DFT results

r2SCAN gives Na2Nb2MoS6 (space group R32, No. 155) an effective mass of electrons of 0.72 m_e.

r2SCAN gives CdPa2O6 (space group Immm, No. 71) an effective mass of electrons of 2.90 m_e.

r2SCAN+rVV10 predicts that C8H20ClLiO8 (space group C2/c, No. 15) has an effective mass of electrons of 1.70 m_e.

r2SCAN+rVV10 gives silver gallium ditelluride (AgGaTe2) (space group P21/c, No. 14) an effective mass of electrons of 0.11 m_e.

r2SCAN+rVV10 predicts that C17H16N2 (space group I41, No. 80) has an effective mass of electrons of 18.00 m_e.

r2SCAN+rVV10 gives TlSrPO4 (space group P21/m, No. 11) an effective mass of electrons of 0.98 m_e.

r2SCAN predicts that Rb2LiFeH6 (space group P-3m1, No. 164) has an effective mass of electrons of 5.80 m_e.

r2SCAN+rVV10 gives C16H15FN2O4 (space group P-1, No. 2) an effective mass of electrons of 34.00 m_e.

r2SCAN+rVV10 predicts that Zr3Br2Cl4 (space group P3m1) has an effective mass of electrons of 0.82 m_e.

r2SCAN predicts that AgCuGa2Se4 (space group I-4) has an effective mass of electrons of 0.10 m_e.

r2SCAN+rVV10 gives HfP2Se6 (space group Fdd2) an effective mass of electrons of 1.20 m_e.

r2SCAN predicts that Cs2SiH6 (space group P-3m1, No. 164) has an effective mass of electrons of 0.42 m_e.

r2SCAN+rVV10 gives SrGeS2 (space group C2/m, No. 12) an effective mass of electrons of 0.21 m_e.

r2SCAN+U predicts that CuNiF4 (space group Pc, No. 7) has an effective mass of electrons of 12.00 m_e.

r2SCAN predicts that Ca2InRuO6 (space group P21/c) has an effective mass of electrons of 1.90 m_e.

r2SCAN+rVV10 gives K4SnTe2Se2 (space group Pnma, No. 62) an effective mass of electrons of 0.51 m_e.

r2SCAN gives Zn2SnSiAs4 (space group I-4) an effective mass of electrons of 0.08 m_e.

r2SCAN+rVV10 gives MgMnGa4Se8 (space group C2) an effective mass of electrons of 0.30 m_e.

r2SCAN+U gives MnH2CPO6 (space group C2/m, No. 12) an effective mass of electrons of 27.00 m_e.

r2SCAN predicts that Cs3Cu2O4 (space group Cmcm, No. 63) has an effective mass of electrons of 4.20 m_e.

r2SCAN gives Ca2HfH8 (space group Imm2, No. 44) an effective mass of electrons of 1.10 m_e.

r2SCAN+rVV10 gives K2MgCdSb2 (space group P-4m2, No. 115) an effective mass of electrons of 0.19 m_e.

r2SCAN+rVV10 predicts that C11H20N2O4 (space group P-1) has an effective mass of electrons of 1.20 m_e.

r2SCAN predicts that Na2Ca3HfO6 (space group C2/m, No. 12) has an effective mass of electrons of 0.74 m_e.